r2SCAN meta-GGA gives Al₂BP₂As in P3m1, No. 156 ((0001) biaxial strain, ε = -0.5%) a calculated direct band gap of 1.584 eV. PET-MAD-S 1.6 (machine-learned potential) gives Mg2LaAgF8 in I4/mmm a lowest optical-branch frequency at the BZ center (negative for an imaginary mode) of -182.7 cm⁻¹. PBEsol+U gives La₂CaTiO₆ in R3̄, No. 148 a calculated E_gap of 3.57 eV. r2SCAN meta-GGA predicts that ordered Sn₀.₂₅Si₀.₇₅ in Cm, No. 8 ((001) biaxial strain, ε∥ = +3%, ε⊥ = 0) has an E(ε) − E(0) of 23.39 meV/atom and a mean in-plane stress σ∥ (positive = tensile) of 4.997 GPa. DFT (PBEsol) gives In₆P₂AsSb₃ in P3m1, No. 156 a Hill shear modulus of 24.06 GPa, a Young's modulus E in the Hill approximation of 62.25 GPa, a c11 of 86.88 GPa, a c12 of 33.47 GPa, a c13 of 29.14 GPa and a c33 of 95.81 GPa. r2SCAN meta-GGA predicts that ordered ScMg₀.₂₅Zn₀.₇₅Sn in Imm2, No. 44 has a DOS within ~0.4 eV of EF of 0.416 states/eV per atom. PET-OMAD-S (machine-learned potential) gives Al4As3Sb in Pmm2 (-0.5% biaxial strain in the (001) plane) a cell volume per atom of 24.2 Å³/atom. rigid-ion Morse (force field) gives ordered Ba₂Si₀.₇₅Ge₀.₂₅O₄ in Pm, No. 6 a highest phonon frequency at q = 0 for the cell used in the calculation of 906.2 cm⁻¹ and a mixing energy relative to Ba₂SiO₄ and Ba₂GeO₄ in the Pnma structure of 1.636 meV/atom. DFT (PBEsol) gives In7P6Sb in R3m (+3% shear strain between [1-100] and [11-20]) an E(ε) − E(0) of 2.111 meV/atom and a stress in shear of 0.917 GPa. r2SCAN+rVV10 gives Mg2NiGa3 in Pmm2 a DOS within ~0.2 eV of EF of 0.323 states/eV per atom. PBEsol+DMFT predicts that Ni₂PdSe₄ in Cmmm, No. 65 has a calculated E_gap of 0.00 eV. HSE06 hybrid DFT gives HgNi in Pm3̄m, No. 221 (remark: without LO-TO splitting) a top zone-centre optical mode of 178 cm⁻¹. DFT (PBEsol) predicts that Y₆Ge₃Se₂S in C2/m, No. 12 ((001) biaxial strain, ε = +1.5%) has a DOS within ~0.4 eV of EF of 0.280 states/eV per atom, an E(ε) − E(0) of 3.894 meV/atom and a mean in-plane stress σ∥ (positive = tensile) of 1.769 GPa. r2SCAN meta-GGA predicts that AgAuTe₂ in P3m1, No. 156 has a ρ of 7.689 g/cm^3, a mean NN distance of 2.681 Å, a lattice parameter along the a axis of 4.280 Å, a lattice parameter c of 7.624 Å and a mean Ag-site bond distance (CN = 4) of 2.729 Å. DFT (PBEsol) gives CaO in P63/mmc (-0.75% biaxial strain in the (0001) plane) a calculated E_gap of 3.16 eV. In the lab, unstrained CaO (NaCl type, Fm-3m) shows a band gap of 7.0 eV (approximate value). PET-OMAD-S (machine-learned potential) gives AlTaPt₂ in Pmm2, No. 25 a lowest optical-branch frequency at the BZ center (negative for an imaginary mode) of 62.83 cm⁻¹.